Computed values

[r2SCAN+rVV10] RbHoSiSe4 in P21/m: energy separation between the two highest valence bands = 0.29 eV
[r²SCAN] Rb₂CeZn₃F₁₂ in No. 166: energy separation between the two highest valence bands = 0.90 eV
[r²SCAN] TbBi₂O₄Cl in No. 123: energy separation between the two highest valence bands = 0.57 eV
[r²SCAN] Ga₂Si₂O₇ in No. 14: energy separation between the two highest valence bands = 0.00 eV
[r2SCAN+rVV10] Cu₂HgSiTe₂Se₂ in No. 42: energy separation between the two highest valence bands = 0.00 eV
[r²SCAN] Ag3PO4 in R3c: energy separation between the two highest valence bands = 0.21 eV
[r2SCAN+rVV10] LiAg₃Br₄ in No. 121: energy separation between the two highest valence bands = 0.00 eV
[r2SCAN+rVV10] C2H10Cl2N2O in P21/c: energy separation between the two highest valence bands = 0.00 eV
[r2SCAN+rVV10] C₁₅H₉Br₃N₂O₄S in No. 2: energy separation between the two highest valence bands = 0.00 eV
[r²SCAN] CuHfNS in No. 166: energy separation between the two highest valence bands = 0.00 eV
[r²SCAN] beta-quartz silicon dioxide: energy separation between the two highest valence bands = 0.00 eV
[r²SCAN] La₂AlP₃ in No. 15: energy separation between the two highest valence bands = 0.07 eV
[r2SCAN+rVV10] Na₂Al₂Sb₃ in No. 14: energy separation between the two highest valence bands = 0.00 eV
[r2SCAN+rVV10] CsYCdSe₃ in No. 63: energy separation between the two highest valence bands = 0.02 eV
[r²SCAN] KYHg2F8 in Pmmm: energy separation between the two highest valence bands = 0.03 eV
[r2SCAN+rVV10] BaTm₂Te₄ in No. 62: energy separation between the two highest valence bands = 0.07 eV
[r²SCAN] Al2TiO5 in Cmc21: energy separation between the two highest valence bands = 0.00 eV
[r²SCAN] Cu₇P₁₂S₉Br₇ in No. 186: energy separation between the two highest valence bands = 0.00 eV
[r²SCAN] K₃PtHS₂O₆Cl₂ in No. 36: energy separation between the two highest valence bands = 0.00 eV
[r²SCAN] Rb₂KDyF₆ in No. 14: energy separation between the two highest valence bands = 0.00 eV
[r²SCAN] BaPdV2O8 in P-3: energy separation between the two highest valence bands = 0.10 eV
[r²SCAN] Cs2K3NpO6 in C2/m: energy separation between the two highest valence bands = 0.01 eV
[r²SCAN] TiSn(PO₄)₂ in No. 11: energy separation between the two highest valence bands = 0.00 eV
[r²SCAN] Ra₂SrTi₃O₉ in No. 35: energy separation between the two highest valence bands = 0.24 eV
[r²SCAN] orthorhombic dicalcium silicide in No. 62: energy separation between the two highest valence bands = 0.30 eV
[r²SCAN] KRhSnO4 in Imma: energy separation between the two highest valence bands = 0.03 eV
[r2SCAN+rVV10] C₁₂H₁₀CoKN₁₀ in No. 15: energy separation between the two highest valence bands = 0.00 eV
[r²SCAN] RbCaCuH₄ in No. 11: energy separation between the two highest valence bands = 0.13 eV
[r2SCAN+rVV10] FrAs₂ in No. 12: energy separation between the two highest valence bands = 0.78 eV
[r²SCAN] rubidium difluoroiodate in No. 29: energy separation between the two highest valence bands = 0.00 eV
[r2SCAN+rVV10] C₁₆H₃₈Br₂N₂O₂ in No. 2: energy separation between the two highest valence bands = 0.01 eV
[r²SCAN] Sr₃Ce₂HfN₆ in No. 12: energy separation between the two highest valence bands = 0.04 eV